First-principles data

isolated neutral Be–Bi atom pair, state: lowest found, energy reference: free atoms by scalar-relativistic Hartree-Fock (remark: not checked against measurements; lacks spin-orbit coupling, which matters here) → pair potential V(r) at r = 0.8 Å 132.1 eV, pair potential V(r) at r = 0.9 Å 85.06 eV, pair potential V(r) at r = 1 Å 56.39 eV, pair potential V(r) at r = 1.1 Å 38.41 eV, pair potential V(r) at r = 1.2 Å 26.72 eV, pair potential V(r) at r = 1.3 Å 18.87 eV
Ti(N(CH3)2)Cp adsorbed on N/Ti-terminated TiN(100) by r²SCAN+rVV10//rev-vdW-DF2 (remark: the same calculation in rev-vdW-DF2 missed its lab check) → E_f (vs. Ti(s), CH4(g), NH3(g), H2(g)) 5.50 eV
non-crystalline InGaZnO4 formed by cooling at 270 kelvin per picosecond, In atom (bonded to 5 O at 2.04 to 2.34 Å), non-defective cell, melt-quench realization 5 by HSE06 on r²SCAN geometries (remark: such values missed their lab check, which had only other elements; a learned potential made the glass; the sign means little, as η is near 1) → ¹¹⁵In quadrupole coupling C_Q (eQV_zz/h) -309 MHz
dissociation of OsF2⁻ into OsF⁻ and F in the gas phase by ωB97M-V//ωB97X-D3(BJ) (remark: not checked against measurements) → dissociation energy at 0 K 5.97 eV
S substituting for Co at the Σ3 (112)[1-10] symmetric tilt grain boundary in fluorite CoSi2, GB solute coverage = 0.96 atoms nm⁻² by DFT-PBEsol (remark: not checked against measurements) → segregation energy at the most favorable site relative to the corresponding bulk CoSi2 site, negative if segregating -0.61 eV
fifth transition state in the aqueous cleavage of the Si-O bond of Si(NHSiH3)2(OH)-OSiH3 (a cluster model of silicon oxynitride) by HF with H3O⁺, 3 further explicit waters, etchant at 1 mol/L, its parts already together, associative path; at this point: Si-O breaks by ωB97M-V/SMD//B3LYP-D4 → Si(central)–O(leaving) Wiberg index 0.07, net atomic charge of the silicon centre from intrinsic atomic orbitals 1.87 e, q_IAO(leaving O) -0.90 e
the Σ3 (111)[1-10] symmetric tilt grain boundary in bcc Mo by DFT-r2SCAN → site-to-nucleus distance of the largest interstitial site 2.10 Å
vapor-phase conversion of NiCl2 into NiH(OH)Cl2 via H2O oxidative addition by r²SCAN-D4//ωB97X-D3(BJ) (remark: the same calculation in ωB97M-V missed its lab check on activation energies) → activation enthalpy ΔH‡ at 298 K for the triplet pathway from isolated reactants 255.5 kJ/mol
H3O⁺-assisted cleavage of the Si–O bond by H3PO4 in water for the Si(OSiH3)3-OH cluster model of SiO2, associative mechanism, 3 additional explicit waters, preformed etchant complex at 1 mol/L by PBE0-D3(BJ)/SMD//B3LYP-D4 (remark: this method missed its lab check; the change with temperature is unreliable) → log10 of the Eyring rate constant per bond (s⁻¹) at 80 °C and 1 M preassociated etchant 2.3, log10 of the Eyring rate constant per bond (s⁻¹) at 160 °C and 1 M preassociated etchant 2.3
amorphous mixed oxide of indium, gallium and zinc in the atomic proportions 2:1:1, In atom (bonded to 6 O at 2.05 to 2.45 Å), non-defective cell, melt-quench realization 3 by DFT-r2SCAN (remark: such values missed their lab check, which had only other elements; a learned potential made the glass) → ¹¹⁵In quadrupole coupling C_Q (eQV_zz/h) 316 MHz, asymmetry ηQ of the quadrupole coupling tensor 0.82
initially bare Ru(10-10), after adsorbing 8.7 O per nm², removal of one surface atom as RuO3(g), 0.92 nm² cell by RPBE//r²SCAN+rVV10 (remark: not checked against measurements; an upper bound; r2SCAN+rVV10's magnetism here may be an artefact) → minimum removal energy over the sites sampled, any ligands coming from the surface 5.79 eV
CH4 adsorbed on the hydroxylated anatase TiO2 (001) surface (4.7 terminal OH nm⁻²), molecularly adsorbed at 0.78 per nm² by r²SCAN+rVV10 (remark: the real surface's reconstruction is left out) → net QTAIM charge of the adsorbate 0.01 e, vacuum level shift ΔE_vac due to adsorption -0.06 eV
atomic C adsorbed on Si-terminated ZrSi2(021) (axes c < a < b) by optB88-vdW//rev-vdW-DF2 (remark: the same calculation in rev-vdW-DF2 missed its lab check) → formation energy ΔEf with respect to gaseous CH4 and H2 1.30 eV
rutile cell of 8 TiO2 formula units in which 1 In and 1 Sb occupy Ti sites, minimum-energy arrangement among those tried, cell and ions relaxed to zero stress, Cm, a ≤ b along the undistorted rutile axes, single-domain state, fixed cell, 0 K by DFT (LDA) (remark: the same calculation in r2SCAN+rVV10 missed its lab check; the cell is polar, so this may be a frozen ferroelectric's response; undoped rutile TiO2 comes out much too soft) → Tr(ε_static)/3 93.8, static dielectric constant along a 81.0, static εr along b 81.0, c-axis static dielectric constant 119
wurtzite Ga0.75Sc0.25N with Gd on 16.7% of the cation sites, stress-free, one quasi-random Ga28Sc12Gd8N48 cell, uniform polarization reversal through the layered hexagonal structure by DFT-r2SCAN (remark: not checked against measurements) → ferroelectric switching barrier 190.2 meV per formula unit, energy difference between the reversed and initial states at fixed dopant positions -4.7 meV per formula unit
EtCOOH adsorbed on bare NiAl(110), coverage 1.08 per nm², intact by rev-vdW-DF2 → shortest bond from adsorbate O to surface Al 1.94 Å
chlorine substituting for oxygen in amorphous indium zinc oxide with In:Zn = 2:1, average over sites by DFT-HSE06 (remark: a learned potential made the glass; not checked against measurements; some sites trap no further electrons; some of its traps are shallow in r2SCAN, and may ionise in a larger cell) → (+1/−1) level's depth below the conduction band minimum -1.09 eV
monoclinic hafnium(IV) oxide [P21/c, no. 14], N-H pair (N(O)–H(i)), O site type: 4 × Hf at mean 2.20 Å, spin polarization 1 μB at q = -1 and 0 μB at q = -2, metastable minimum used for q = -1 by DFT-HSE06 (remark: one charge is never the lowest (negative U); the pair isn't bound at some charges; such values missed their lab check) → Franck–Condon shift dFC in charge state -1, from the geometry of charge state -2 1.64 eV, HR factor, q = -1, starting at the q = -2 geometry 49, effective mode energy in charge state -1, one-dimensional -1/-2 configuration coordinate 30 meV, Franck–Condon shift dFC in charge state -2, from the geometry of charge state -1 2.03 eV, HR factor, q = -2, starting at the q = -1 geometry 49, effective mode energy in charge state -2, one-dimensional -1/-2 configuration coordinate 39 meV
γ''-NbNi3 [I4/mmm, no. 139], after r2SCAN structural relaxation by DFT-HSE06 → ρλ along the a axis at constant λ 11.2 ×10⁻¹⁶ Ω m², ρλ along the c axis at constant λ 22.0 ×10⁻¹⁶ Ω m², ρλ product (constant mean free path, from the direction-averaged conductivity) 13.4 ×10⁻¹⁶ Ω m²
the gas-phase dissociation ZnFBr⁻ → ZnF + Br⁻ by ωB97M-V//ωB97X-D3(BJ) (remark: not checked against measurements) → dissociation energy at 0 K 1.63 eV
gas-phase reaction CuCp(py) → CuCp + pyridine, py: pyridine by ωB97M(2)//PBE0-D3(BJ) (remark: this method missed its lab check) → bond dissociation energy at 298 K (as an enthalpy) 179.3 kJ/mol
a Si dangling bond (backed by three Si) near the interface of HfO2/SiO2 on Si(001), 0.6 Å into the Si from interface 1, the upper (001) face of Si against SiO2 by HISS (remark: one site in one model; the same calculation in HSE06 failed its lab check) → effective correlation energy U_eff at charge state 0 1.10 eV
bilayer of WSSe (Se-W-S from the bottom) on MoSSe (S-Mo-Se from the bottom) in AbA CaC stacking, sites labeled bottom to top, uppercase for anions and lowercase for cations, strained to the same lattice parameter by rev-vdW-DF2 (remark: not checked against measurements) → electrostatic potential jump from the vacuum below to the vacuum above 97.9 mV, wavenumber of the rigid-layer shear mode 17.1 cm⁻¹, interlayer breathing mode frequency in the rigid-layer approximation 29.4 cm⁻¹
gas-phase ion-pair dissociation e⁻ + SiCl(NCO) → Si(NCO)⁺ + Cl⁻ + e⁻ by B2GP-PLYP-D3(BJ)//ωB97X-D3(BJ) (remark: not checked against measurements) → thermodynamic threshold energy at 0 K 7.75 eV
C2H5_ad → CH3CH_ad + H_ad on the (010) facet of ScSi terminated by both Sc and Si (axis lengths c < a < b) by optB88-vdW//rev-vdW-DF2 (remark: not checked against measurements) → ΔE_rxn (species adsorbed separately) 0.88 eV
dissociative electron capture by gaseous MoCl5(SH) to form the MoCl5⁻ anion and neutral SH by PBE0-D3(BJ)//ωB97X-D3(BJ) (remark: not checked against measurements) → thermodynamic threshold energy at 0 K -3.34 eV
α-cristobalite SiO2(101) with 4.9 single silanols per nm², Al atom (in C3H9AlNO; bonded to O and N, and to 2 O of the surface) of the adsorbed product of the step O-AlMe(OiPr)* + NH3 → O-Al(NH2)(OiPr)* + CH4 (earlier: AlMe2(OiPr) monomer binds at O-H and loses Me as CH4), coverage 0.61 per nm² by r²SCAN ΔSCF on r²SCAN+rVV10 geometries (remark: not checked against measurements; the product may have lower forms) → Al 2p3/2 CLS (ref. Al bonded to O and 2 C in gas-phase DMAI) 0.51 eV, initial-state part of the Al 2p3/2 shift (relative to Al bonded to O and 2 C in gaseous AlMe2(OiPr)) 1.04 eV, final-state (screening) part of the Al 2p3/2 shift (relative to Al bonded to O and 2 C in gaseous AlMe2(OiPr)) -0.53 eV
Hf0.5Zr0.5O2 (Pca2₁), (001) layer strained biaxially by -1%, random alloy modelled by a single Hf16Zr16O64 SQS, no domain walls, long axis as 1 and polarization direction as 3, fluorite taken as the nonpolar reference by r²SCAN+rVV10 (remark: not checked against measurements) → C44 96 GPa, C55 102 GPa, C66 145 GPa
RhOCl2 → RhCl2 + O (gas phase) by CCSD(T)//ωB97X-D3(BJ) (remark: not checked against measurements; some of this molecule's thresholds have a large triples correction) → BDE at 0 K 3.66 eV
ruthenium monoaluminide (RuAl) [Pm-3m, no. 221], step edge parallel to [001] between (110) terraces, vicinal (430), terrace width = 14.7 Å, step height = 1 layer, unreconstructed, minimum-energy edge termination (PBEsol, midpoint μ), CN_min = 8 (Al), Al excess vs bulk + terraces = 0.5 atoms/period, site: Ru with CN = 13, r_cut = 3.09 Å by DFT-PBEsol → displacement u⊥ from the bulk lattice site (normal to the vicinal plane, positive outwards) 0.08 Å, average change from bulk in the lengths of bonds to neighboring atoms 0.3 %, centre of gravity of the occupied d states referenced to the Fermi energy -2.22 eV
gas-phase dissociative electron attachment e⁻ + MoCl2(NMe2) → MoCl2⁻ + NMe2 by PBE0-D3(BJ)//ωB97X-D3(BJ) (remark: not checked against measurements) → thermodynamic threshold energy at 0 K 0.94 eV
buckled-dimer p(2×2) phase of the clean (100) face of germanium, AsH3 adsorbed, supercell area 1.28 nm², p_gas = 10 Pa by transition-state theory on r²SCAN+rVV10 → log10 of the equilibrium fractional coverage by the intact molecule at 250 °C, ignoring reactions -4.1